Simulation summary

When a surface Si atom (bonded to 3 O, and to F of the adsorbate; 2.3 Å below the adsorbate-free surface's top heavy atom) beside reacted XeF2 (split into CH3FXe (with CH3 from the slab, with no bond to the surface) and F (on Si)) on α-cristobalite SiO2(101) with 4.9 Si-CH3 per nm² (coverage 0.61 per nm²) is calculated with r2SCAN+rVV10 (remark: other products may be lower), the shortest bond length Si-O is 1.60 Å, the longest bond length Si-O is 1.61 Å and the bond length Si-F (to the adsorbate) is 1.59 Å.